We ran PET-OMat-S (machine-learned potential) on HgCd2SSe2 (Imm2) and found that its K_0 is 46 GPa.

We ran PBEsol on LuHfZr2N4 (P2/m) and found that its K_0 is 253 GPa.